Fe<sub>3</sub>NbTa<sub>2</sub> [P4/mmm] by WC => mean density of states in a window of roughly ±0.2 eV centred on E<sub>F</sub> 0.815 states/eV per atom, spin polarisation in the vicinity of the Fermi level 64.62 %, maximum spin magnetic moment on a single atom 1.198 μ_B
CoFe<sub>3</sub>Hf<sub>4</sub> [P4/mmm] by GGA-PBEsol => mean density of states in a window of roughly ±0.2 eV centred on E<sub>F</sub> 0.656 states/eV per atom, spin polarisation in the vicinity of the Fermi level 37.06 %, isotropic shear modulus μ (Hill approximation) 70.73 GPa, VRH-averaged elastic modulus E 187.8 GPa, elastic modulus C<sub>11</sub> 305.4 GPa, elastic modulus C<sub>12</sub> 119.8 GPa
CuPdSn<sub>4</sub> [P4/mmm], +1.5% uniaxial deformation along [001] by r²SCAN+SOC => mean density of states in a window of roughly ±0.2 eV centred on E<sub>F</sub> 0.321 states/eV per atom, ΔE vs. the undeformed cell 0.782 meV per atom, uniaxial normal stress (compression negative) 0.997 GPa
ordered Hf<sub>0.5</sub>Ti<sub>0.5</sub>S<sub>0.5</sub>SeTe<sub>0.5</sub> [Pm], applied [001]–[010] shear of +6.75% by rev-vdW-DF2 (remark: doubtful: the cells may differ in a second way, such as a distortion that only some of them made, so their differences needn't come from the stated change) => mean density of states in a window of roughly ±0.2 eV centred on E<sub>F</sub> 0.181 states/eV per atom, ΔE vs. the undeformed cell 12.86 meV per atom
IrMnRhV [Pmmm], +4.5% biaxial strain parallel to (001) by GGA-PBEsol (remark: doubtful) => mean density of states in a window of roughly ±0.2 eV centred on E<sub>F</sub> 0.949 states/eV per atom, average Fermi velocity 3.790 10⁵ m/s, spin polarisation in the vicinity of the Fermi level -22.76 %, maximum spin magnetic moment on a single atom 2.273 μ_B, magneto-crystalline anisotropy energy per atom (positive values indicate an easy axis) -0.408 meV per atom, magnetocrystalline anisotropy energy density (positive for an easy axis) -4.852 MJ/m³
LuAgCuAl [F-43m] by SCAN => mean density of states in a window of roughly ±0.2 eV centred on E<sub>F</sub> 0.350 states/eV per atom, average Fermi velocity 7.029 10⁵ m/s
CoGa<sub>3</sub>Ge<sub>2</sub>Sc<sub>3</sub> [P-62m], under uniaxial strain of +1.5% in the [1-100] direction, other dimensions fixed by r²SCAN+rVV10 => mean density of states in a window of roughly ±0.2 eV centred on E<sub>F</sub> 0.290 states/eV per atom, ΔE vs. the undeformed cell 2.193 meV per atom, uniaxial normal stress (compression negative) 2.776 GPa
Ti2Ta2AgCu5 [P4mm] by GGA-PBEsol => mean density of states in a window of roughly ±0.2 eV centred on E<sub>F</sub> 0.714 states/eV per atom, spin polarisation in the vicinity of the Fermi level -1.88 %, maximum spin magnetic moment on a single atom 0.187 μ_B
Mo<sub>4</sub>TaZr [Cmmm], applied [010]–[001] shear of +2.4% by GGA-PBEsol => mean density of states in a window of roughly ±0.2 eV centred on E<sub>F</sub> 0.541 states/eV per atom, ΔE vs. the undeformed cell 2.381 meV per atom, shear stress τ 1.992 GPa
Co<sub>2</sub>GaMn<sub>4</sub>Si [P-4m2] by GGA-PBEsol (remark: doubtful) => mean density of states in a window of roughly ±0.2 eV centred on E<sub>F</sub> 0.524 states/eV per atom, spin polarisation in the vicinity of the Fermi level 93.83 %, maximum spin magnetic moment on a single atom 2.616 μ_B
Ca<sub>3</sub>O<sub>6</sub>Ta [C2/m], +1.5% biaxial strain parallel to (100) by AM05 => mean density of states in a window of roughly ±0.2 eV centred on E<sub>F</sub> 0.926 states/eV per atom, ΔE vs. the undeformed cell 3.661 meV per atom, mean in-plane stress σ<sub>∥</sub> (positive = tensile) 2.983 GPa
PtAg3 [Pm-3m] by M11-L (remark: doubtful: the k-mesh, or the interpolation on it, may be too coarse) => mean density of states in a window of roughly ±0.2 eV centred on E<sub>F</sub> 0.231 states/eV per atom, average Fermi velocity 10.42 10⁵ m/s
AuNaTe<sub>2</sub> [C2/m], -1% biaxial strain parallel to (001) by SOGGA => mean density of states in a window of roughly ±0.2 eV centred on E<sub>F</sub> 0.181 states/eV per atom, average Fermi velocity 8.539 10⁵ m/s, ΔE vs. the undeformed cell 1.167 meV per atom, mean in-plane stress σ<sub>∥</sub> (positive = tensile) -0.569 GPa
rock-salt HgSe [Fm-3m], started as rocksalt by DFT-LDA => mean density of states in a window of roughly ±0.2 eV centred on E<sub>F</sub> 0.508 states/eV per atom, average Fermi velocity 7.141 10⁵ m/s
FNiO<sub>2</sub> [C222<sub>1</sub>] by HSE03+SOC => mean density of states in a window of roughly ±0.2 eV centred on E<sub>F</sub> 0.440 states/eV per atom
Ga<sub>2</sub>Ir<sub>2</sub>Sn [P-3m1] by r²SCAN => mean density of states in a window of roughly ±0.2 eV centred on E<sub>F</sub> 0.456 states/eV per atom, isotropic shear modulus μ (Hill approximation) 47.74 GPa, VRH-averaged elastic modulus E 130.9 GPa, elastic modulus C<sub>11</sub> 234.1 GPa, elastic modulus C<sub>12</sub> 118.8 GPa, elastic modulus C<sub>13</sub> 137.8 GPa
Co<sub>2</sub>IrMo<sub>4</sub>Rh [P4/mmm] by DFT-LDA => mean density of states in a window of roughly ±0.2 eV centred on E<sub>F</sub> 0.570 states/eV per atom
Al<sub>2</sub>MnPb [P6<sub>3</sub>/mmc] by GGA-PBEsol => mean density of states in a window of roughly ±0.2 eV centred on E<sub>F</sub> 0.890 states/eV per atom, spin polarisation in the vicinity of the Fermi level -21.50 %
BeHg<sub>2</sub>Te<sub>3</sub> [P-3m1] by r²SCAN => mean density of states in a window of roughly ±0.2 eV centred on E<sub>F</sub> 0.512 states/eV per atom
AlAuCu<sub>2</sub> [P4/mmm], fixed Pd<sub>2</sub>AuAl cell by HSE12s => mean density of states in a window of roughly ±0.2 eV centred on E<sub>F</sub> 0.236 states/eV per atom, average Fermi velocity 11.78 10⁵ m/s
La2Rh4FeBi3 [P-4m2] by HSE (remark: not the ground state) => mean density of states in a window of roughly ±0.2 eV centred on E<sub>F</sub> 0.360 states/eV per atom, spin polarisation in the vicinity of the Fermi level -25.73 %, maximum spin magnetic moment on a single atom 3.498 μ_B
In<sub>2</sub>O<sub>2</sub>Te [I4/mmm] by GGA-PBEsol => mean density of states in a window of roughly ±0.2 eV centred on E<sub>F</sub> 0.202 states/eV per atom
Au<sub>3</sub>CuLa<sub>4</sub> [Pmm2] by r²SCAN => mean density of states in a window of roughly ±0.2 eV centred on E<sub>F</sub> 0.716 states/eV per atom
Fe2Pt5Ni2Si [P4/mmm] by OFR2 => mean density of states in a window of roughly ±0.2 eV centred on E<sub>F</sub> 0.924 states/eV per atom, spin polarisation in the vicinity of the Fermi level -50.79 %, maximum spin magnetic moment on a single atom 3.002 μ_B
AuNiPd<sub>4</sub>Sn<sub>2</sub> [Pmmm] by HSE => mean density of states in a window of roughly ±0.2 eV centred on E<sub>F</sub> 0.290 states/eV per atom
ordered InAs<sub>0.2</sub>Sb<sub>0.8</sub> [R-3m] by TM => mean density of states in a window of roughly ±0.2 eV centred on E<sub>F</sub> 0.630 states/eV per atom
Ti2SSeTe2 [R3m], on the lattice of Mo2SSeTe2 by r²SCAN => mean density of states in a window of roughly ±0.2 eV centred on E<sub>F</sub> 0.588 states/eV per atom
Cr<sub>2</sub>N [P4<sub>2</sub>/mnm] by AM05 => mean density of states in a window of roughly ±0.2 eV centred on E<sub>F</sub> 1.184 states/eV per atom
HfN<sub>5</sub>Ta<sub>2</sub>Ti<sub>2</sub> [R-3m], fixed HfTi<sub>2</sub>Mo<sub>2</sub>N<sub>5</sub> cell by DFT-LDA (remark: doubtful) => mean density of states in a window of roughly ±0.2 eV centred on E<sub>F</sub> 0.364 states/eV per atom
Cd<sub>3</sub>Rh<sub>2</sub> [P-3m1] by DFT-LDA => mean density of states in a window of roughly ±0.2 eV centred on E<sub>F</sub> 0.407 states/eV per atom
PdNi2Cu2In [P3m1] by r²SCAN => mean density of states in a window of roughly ±0.2 eV centred on E<sub>F</sub> 0.565 states/eV per atom
Ru<sub>2</sub>Ta [P6<sub>4</sub>22] by WC => mean density of states in a window of roughly ±0.2 eV centred on E<sub>F</sub> 1.221 states/eV per atom